Calculated properties

When Sc3PdN (I4/mcm) is calculated with SCAN+rVV10 (remark: doubtful: it includes the strain energy of another functional's geometry), the formation energy per atom is -1.35 eV per atom.
We ran DFT (r2SCAN) on MgZr4Ag (P4/mmm) (constrained to the MgZr4Cu lattice) and found that its bulk resistivity × MFP, c direction is 23.72 10⁻¹⁶ Ω m².
When NaInSnO4 (I-4) is calculated with SCAN0, the calculated lowest direct bandgap is 4.421 eV.
We ran DFT (LDA) on SnSiP2 (Cm) and found that its density of states within about 0.4 eV of the Fermi energy is 0.083 states/eV per atom.
When SrYAl4 (F-43m) (ε_biax = -0.5% in the (110) plane) is calculated with DFT (r2SCAN), the softest optical mode frequency at q = 0 (negative if unstable) is 142.0 cm-1.
When Ga4Al2P3As3 (P-4m2) (+1.5% uniaxial strain parallel to [100]) is calculated with PET-OMat-S (machine-learned potential), the atomic volume is 22.4 Å^3/atom.
When TiNbGe2Si2 (F222) is calculated with AM05, the density of states within about 0.2 eV of the Fermi energy is 0.276 states/eV per atom.
We ran r2SCAN+rVV10 on Au2Br3Cl (Pm) (at 4 GPa) and found that its atomic volume is 22.9 Å^3/atom.
When Be2Zn3CdSe2Te4 (C2) is calculated with hybrid DFT (HSE06) (remark: without LO-TO splitting), the maximum zone-center phonon frequency (no LO-TO splitting) is 466 cm-1.
When Fr2CdTe2 (Ibam) is calculated with DFT-PBEsol, the shear modulus (VRH average) is 5.15 GPa, the Hill Young's modulus EH is 13.89 GPa, the Poisson's ratio (Voigt–Reuss–Hill average) is 0.348, the longitudinal wave speed cL in a polycrystal is 1.934 km s⁻¹ and the polycrystalline shear wave velocity is 0.934 km s⁻¹.
We ran HSE06+D3(BJ) on HfTi3N4Br4 (Pm) and found that its average electron effective mass is 1.12 mₑ.
When Ba2CaSrTaNbO9 (P3m1) is calculated with hybrid DFT (HSE06) (remark: doubtful: it includes the strain energy of another functional's geometry), the energy relative to the composition-weighted average of Ba3SrTaNbO9 and Ca3SrTaNbO9 in their P3m1 forms is 15.82 meV atom⁻¹.